Calculated properties

Crystal & Space group & System & Theory & Remark & Result \\
\hline
MgAl2O4 spinel & - & zinc at the magnesium position & DD-RSH-CAM & this charge state isn't settled & nearest-neighbour Zn–O distance, charge state +2 1.82 Å; Zn displacement from the ideal lattice site, charge state +2 0.48 Å; nearest-neighbour Zn–O distance, charge state +1 1.88 Å; Zn displacement from the ideal lattice site, charge state +1 0.27 Å; nearest-neighbour Zn–O distance, charge state 0 1.96 Å; Zn displacement from the ideal lattice site, charge state 0 0.00 Å \\
SiC & No. 186 & interstitial lithium at the basal 90° Shockley partial with an carbon core, 4H polytype, Burgers vector 1/3⟨1-100⟩, line along ⟨11-20⟩, glide plane (0001), core structure: glide set, with the single-period reconstruction, one defect per 12.3 Å of line & HSE06 on r²SCAN geometries & the same calculation in r2SCAN missed its lab check in Si; the clean core has a lower form, which was corrected for & Eb to the dislocation (Eb > 0 attractive), EF − E_VBM = 0.51 eV 0.83 eV; Eb to the dislocation (Eb > 0 attractive), EF − E_VBM = 2.61 eV 1.85 eV \\